DFT results

| Compound | Space group | System | Method | Remark | Result |
|---|---|---|---|---|---|
| Mg2SeI2 | P-3m1 | - | DFT-LDA | - | cell volume per atom 27.1 Å^3/atom |
| TaW2MoAs4 | Amm2 | - | GGA-PBEsol | - | cell volume per atom 16.1 Å^3/atom |
| ZnAlPS | R3m | - | PET-MAD-S 1.6 (machine-learned potential) | without LO-TO splitting | highest phonon wavenumber at q = 0 (without LO–TO splitting) 454 cm^-1 |
| ordered Si0.5Ge0.5 | Pmna | - | AM05 | - | cell volume per atom 21.5 Å^3/atom |
| AuInSb | R-3m | - | WC | - | N(E) within ~0.2 eV of EF 0.401 states/eV per atom |
| Rh2PtCu3 | Amm2 | +6.75% shear strain between [100] and [010] | GGA-PBEsol | - | lowest optical-branch frequency at the BZ center (negative for an imaginary mode) 116.4 cm^-1 |
| Cs3TaO2S2 | Imm2 | - | r²SCAN | doubtful: two programs disagree under PBEsol | unit cell dimension c 7.695 Å |
| RhPtAl2 | Cmmm | - | GGA-PBEsol | - | relative total energy (I4/mmm phase taken as zero) 12.85 meV atom⁻¹; νH 0.353; longitudinal wave velocity of the polycrystalline aggregate 5.291 km/s; isotropic aggregate VS 2.525 km/s; ΘD (elastic) 353.0 K |